Calculated properties

According to PET-OMat-S (machine-learned potential), NdNiAl₂ (Cmcm, No. 63) (+2% uniaxial strain along [001]) has an E_strain of 2.041 meV per atom and an applied uniaxial stress (σ > 0 for tension) of 1.710 GPa.
At the r2SCAN meta-GGA level, Y₅Cu₄Ga (P4/mmm, No. 123) (+2.4% uniaxial strain along [001]) (remark: doubtful) shows an E_strain of 3.962 meV per atom.
According to PET-MAD-S 1.6 (machine-learned potential), ScAg2O4 (I41/a) (+0.75% uniaxial strain along [001]) has an E_strain of 0.463 meV per atom and an applied uniaxial stress (σ > 0 for tension) of 1.637 GPa.
At the MEAM (force field) level, VPd₂ (Immm, No. 71) (-2% biaxial strain in the (010) plane) shows an E_strain of 6.637 meV per atom and an average in-plane stress (σ_xx + σ_yy)/2 (tensile > 0) of -3.866 GPa.
At the r2SCAN meta-GGA level, SrTaNO₂ (Ima2, No. 46) (-4.5% biaxial strain in the (001) plane) shows an E_strain of 72.27 meV per atom and an average in-plane stress (σ_xx + σ_yy)/2 (tensile > 0) of -17.24 GPa.
At the r²SCAN+D3(BJ) level, γ-InSe (R3m) (+2.4% biaxial strain in the (10-10) plane) shows an E_strain of 5.030 meV per atom and an average in-plane stress (σ_xx + σ_yy)/2 (tensile > 0) of 1.095 GPa.
According to r2SCAN meta-GGA, Ba₂CuInO₃S (P4/nmm, No. 129) (+3% shear strain between [110] and [001]) (remark: doubtful: the cells may differ in a second way, such as a distortion that only some of them made, so their differences needn't come from the stated change) has an E_strain of 2.215 meV per atom.
According to GGA-PBEsol, Sc6RuTe2 (P-62m) (-2.25% uniaxial strain along [1-100], other dimensions held) has an E_strain of 4.485 meV per atom and an applied uniaxial stress (σ > 0 for tension) of -2.956 GPa.
At the OFR2 level, Cu3Au-type PdCu₃ (+0.75% uniaxial strain along [110]) shows an E_strain of 0.411 meV per atom and an applied uniaxial stress (σ > 0 for tension) of 1.135 GPa.
According to r2SCAN meta-GGA, KLaSn₂O₆ (P4/mmm, No. 123) (-2.4% uniaxial strain along [100]) has an E_strain of 7.284 meV per atom and an applied uniaxial stress (σ > 0 for tension) of -7.123 GPa.
At the PET-OMat-S (machine-learned potential) level, SnGe₅SeTe₅ (Cm, No. 8) (+3% uniaxial strain along [001], other dimensions held) shows an E_strain of 5.143 meV per atom and an applied uniaxial stress (σ > 0 for tension) of 1.866 GPa.
According to rVV10, C₄N₅Se₃ (P1̄, No. 2) (+1% biaxial strain in the (001) plane) has an E_strain of 0.502 meV per atom and an average in-plane stress (σ_xx + σ_yy)/2 (tensile > 0) of 0.488 GPa.